Calculated properties

gaseous [CaMe2]2
functional: PBE0-D3(BJ)
minimum Ca-C distance from the central atom to a ligand: 2.403 Å
longest calcium-carbon distance from centre to ligand: 2.656 Å
IAO partial charge of the central Ca atom: 1.71 e
Bader charge of the central Ca atom: 1.53 e
distance between the two central atoms: 2.902 Å